First-principles data

Within transition-state theory on rev-vdW-DF2//r2SCAN+rVV10, bis(cyclopentadienyl)dimethylhafnium adsorbed on a full inhibitor layer of aniline (bound by aniline → C6H6N* + ½ H2; 2.0 per nm²), less one molecule per cell, on clean W(110) surface (supercell area 1.48 nm², p_gas = 10 Pa) (remark: not checked against measurements; with estimated vibrations) is found to have a log10 θ_eq of the intact molecule at 250 °C, neglecting reactions of -0.3. Within transition-state theory on ωB97M-V//r2SCAN+rVV10, W(CO)6 adsorbed on a full inhibitor layer of aniline (bound by aniline + OH* → C6H6N* + H2O; 4.5 per nm²) on amorphous Al2O3 with 7.2 OH per nm² (1.11 nm² cell, gas at 10 Pa) (remark: not checked against measurements; one patch of a glass that a learned potential made; the slab has a lower form; with estimated vibrations) is found to have a log10 θ_eq of the intact molecule at 250 °C, neglecting reactions of -9.6. Within transition-state theory on rev-vdW-DF2//r2SCAN+rVV10, tricarbonyl(trimethylenemethane)ruthenium adsorbed on a full inhibitor layer of butylphosphonic acid (bound by BuPO3H2 + H* → PC4H10O3* + H2; 5.1 per nm²), less one molecule per cell, on Si(100)-2×1:H, with a single H on every dimer atom (supercell area 1.18 nm², p_gas = 10 Pa) (remark: not checked against measurements; with estimated vibrations) is found to have a log10 θ_eq of the intact molecule at 250 °C, neglecting reactions of -9.6. Within transition-state theory on optB88-vdW//r2SCAN+rVV10, H2 adsorbed on a full inhibitor layer of ethanol (bound by EtOH + OH* → C2H5O* + H2O; 5.9 per nm²) on amorphous HfO₂ with 6.7 OH/nm² (supercell area 1.19 nm², p_gas = 10 Pa) (remark: r2SCAN+rVV10 missed its lab check on layers' densities and losses; one patch of a glass that a learned potential made; the reference surface relaxed to a lower form) is found to have a log10 θ_eq of the intact molecule at 250 °C, neglecting reactions of -8.5. Within transition-state theory on r2SCAN+rVV10, RuO4 adsorbed on a full inhibitor layer of benzotriazole (bound by benzotriazole + OH* → C6H4N3* + H2O; 2.1 per nm²) on amorphous SiO2 with 4.1 OH per nm² (1.45 nm² cell, gas at 10 Pa) (remark: not checked against measurements; one patch of a glass that a learned potential made; the slab has a lower form; with estimated vibrations) is found to have a log10 θ_eq of the intact molecule at 250 °C, neglecting reactions of -6.1. Hf(NO3)4 adsorbed on a full inhibitor layer of butanethiol (bound by BuSH → C4H9S* + ½ H2; 5.7 per nm²) on clean Ru(0001) surface (supercell area 1.57 nm², p_gas = 10 Pa) was studied in transition-state theory on r2SCAN+rVV10 (remark: not checked against measurements; the adsorbed precursor is ionized, so this holds only at about one per cell; with estimated vibrations), where its log10 θ_eq of the intact molecule at 250 °C, neglecting reactions equals -7.2. Within transition-state theory on rev-vdW-DF2//r2SCAN+rVV10, tricarbonyl(trimethylenemethane)ruthenium adsorbed on a full inhibitor layer of bis(dimethylamino)dimethylsilane (bound by SiMe2(NMe2)2 + H* → SiC4H12N* + C2H7N; 2.3 per nm²) on hydroxylated monoclinic ZrO2(-111), with 4.5 bridging OH per nm² (1.33 nm² cell, gas at 10 Pa) (remark: not checked against measurements; the reference layer relaxed to a lower form; with estimated vibrations) is found to have a log10 θ_eq of the intact molecule at 250 °C, neglecting reactions of -11.4. Within transition-state theory on optB88-vdW//r2SCAN+rVV10, GaCl3 adsorbed on a full inhibitor layer of butanethiol (bound by BuSH → C4H9S* + ½ H2; 5.9 per nm²) on clean Mo(110) surface (supercell area 1.54 nm², p_gas = 10 Pa) (remark: not checked against measurements; with estimated vibrations) is found to have a log10 θ_eq of the intact molecule at 250 °C, neglecting reactions of -8.3. MoCl5 adsorbed on a full inhibitor layer of pivalic acid (bound by tBuCOOH + NH2* → C5H9O2* + NH3; 3.4 per nm²), less one molecule per cell, on amorphous Si3N4 with 4.3 NH2 and 4.3 NH per nm² (1.16 nm² cell, gas at 10 Pa) was studied in transition-state theory on optB88-vdW//r2SCAN+rVV10 (remark: not checked against measurements; one patch of a glass that a learned potential made; the slab has a lower form; with estimated vibrations), where its log10 θ_eq of the intact molecule at 400 °C, neglecting reactions equals -5.6. Bis(ethylbenzene)molybdenum adsorbed on a full inhibitor layer of ethanol (bound by EtOH → C2H5O* + ½ H2; 6.7 per nm²) on TiN (100), bare (supercell area 1.78 nm², p_gas = 10 Pa) was studied in transition-state theory on r2SCAN+rVV10 (remark: not checked against measurements; its electronic state is in doubt; with estimated vibrations), where its log10 θ_eq of the intact molecule at 250 °C, neglecting reactions equals -9.0. HfCl4 adsorbed on a full inhibitor layer of ethanol (bound by EtOH → C2H5O* + ½ H2; 4.7 per nm²) on clean Cu(111) surface (supercell area 1.48 nm², p_gas = 10 Pa) was studied in transition-state theory on optB88-vdW//r2SCAN+rVV10 (remark: not checked against measurements; with estimated vibrations), where its log10 θ_eq of the intact molecule at 250 °C, neglecting reactions equals -8.8. Within transition-state theory on HSE06-D3(BJ)//r2SCAN+rVV10, MoO2Cl2 adsorbed on amorphous Ta₂O₅ with 4.7 OH/nm² (supercell area 1.27 nm², p_gas = 10 Pa) (remark: not checked against measurements; includes a surface proton's move; one patch of a glass that a learned potential made; the slab has a lower form) is found to have a log10 θ_eq of the intact molecule at 250 °C, neglecting reactions of 0.0. Within transition-state theory on r2SCAN+rVV10, bis(ethylcyclopentadienyl)ruthenium adsorbed on a full inhibitor layer of ethanol (bound by EtOH + OH* → C2H5O* + H2O; 5.6 per nm²), less one molecule per cell, on Cu2O(100) with 5.6 bridging OH per nm² (a model of copper's native oxide) (1.43 nm² cell, gas at 10 Pa) (remark: not checked against measurements; with estimated vibrations) is found to have a log10 θ_eq of the intact molecule at 250 °C, neglecting reactions of -7.8. Within transition-state theory on rev-vdW-DF2//r2SCAN+rVV10, MoO2Cl2 adsorbed on a full inhibitor layer of (dimethylamino)trimethylsilane (bound by SiMe3(NMe2) → SiC5H14N* + ½ H2; 2.0 per nm²), less one molecule per cell, on clean Co(0001) surface (supercell area 1.47 nm², p_gas = 10 Pa) (remark: not checked against measurements; with estimated vibrations) is found to have a log10 θ_eq of the intact molecule at 400 °C, neglecting reactions of 0.0. Within transition-state theory on rev-vdW-DF2//r2SCAN+rVV10, butanethiol adsorbed on bare Rh(111) (0.99 nm² cell, gas at 10 Pa) (remark: this method missed its lab check on desorption; its electronic state is in doubt; r2SCAN+rVV10's magnetism here may be an artefact) is found to have a log10 θ_eq of the intact molecule at 250 °C, neglecting reactions of 0.0.